Computed values

La-Pd-Zn compound LaPd₂Zn₂ in C2/m, No. 12 by r2SCAN meta-GGA → absorption cross section per unit volume of a small sphere in water from 400 to 700 nm 23 μm²/μm³, absorption cross section per unit volume of a small sphere in water from 700 to 1350 nm 5.1 μm²/μm³
Sc-Ga-Al compound Sc₆Ga₂Al in Immm, No. 71 by r2SCAN meta-GGA → absorption cross section per unit volume of a small sphere in water from 400 to 700 nm 22 μm²/μm³, absorption cross section per unit volume of a small sphere in water from 700 to 1350 nm 4.8 μm²/μm³
Ba-Au-Ga-Sn compound BaAu₂GaSn in I4̄m2, No. 119 by r2SCAN meta-GGA → absorption cross section per unit volume of a small sphere in water from 400 to 700 nm 23 μm²/μm³, absorption cross section per unit volume of a small sphere in water from 700 to 1350 nm 4.9 μm²/μm³
Fe-Ni-Cu compound FeNi₂Cu in P4/mmm, No. 123 by r2SCAN meta-GGA → absorption cross section per unit volume of a small sphere in water from 400 to 700 nm 15 μm²/μm³, absorption cross section per unit volume of a small sphere in water from 700 to 1350 nm 4.6 μm²/μm³
RbRhIrSb₂ (rubidium rhodium iridium antimonide) in I4̄m2, No. 119 by r²SCAN+rVV10 → absorption cross section per unit volume of a small sphere in water from 400 to 700 nm 17 μm²/μm³, absorption cross section per unit volume of a small sphere in water from 700 to 1350 nm 5.8 μm²/μm³
HfRh2Sn2 in Pmmn by r2SCAN meta-GGA → absorption cross section per unit volume of a small sphere in water from 400 to 700 nm 13 μm²/μm³, absorption cross section per unit volume of a small sphere in water from 700 to 1350 nm 6.1 μm²/μm³
RhNb₃Se₆ (rhodium niobium selenide) in P6₃22, No. 182 by r2SCAN meta-GGA → absorption cross section per unit volume of a small sphere in water from 400 to 700 nm 10 μm²/μm³, absorption cross section per unit volume of a small sphere in water from 700 to 1350 nm 6.2 μm²/μm³
Y₂PdPt₃Ge₄ (yttrium palladium platinum germanide) in P4̄m2, No. 115 by r2SCAN meta-GGA → absorption cross section per unit volume of a small sphere in water from 400 to 700 nm 22 μm²/μm³, absorption cross section per unit volume of a small sphere in water from 700 to 1350 nm 6.5 μm²/μm³